DFT results

Fm-3m MgO(100) on Fm-3m BaSe(100) | r2SCAN+rVV10 with HSE06 band edges | hole barrier from MgO into BaSe -1.61 eV | electron barrier from BaSe into MgO 2.42 eV
Fm-3m LiBr(100) on P41212 MgAs4(101) | r2SCAN+rVV10 with HSE06 band edges | hole barrier from LiBr into MgAs4 -2.81 eV | electron barrier from MgAs4 into LiBr 1.92 eV